{"formula": "Au4BaCs2", "sg": "Immm", "xc": "r2SCAN", "E_form [eV per atom]": -0.50}
{"formula": "Hf2Sc5CsS12", "sg": "C2/m", "xc": "r2SCAN+rVV10", "E_form [eV per atom]": -2.08}
{"formula": "Al7Hf2NaSi", "sg": "P4/nmm", "xc": "r2SCAN", "E_form [eV per atom]": -0.28}
{"formula": "Al2RbCs2AsSe3", "sg": "Pnma", "xc": "r2SCAN+rVV10", "E_form [eV per atom]": -1.22}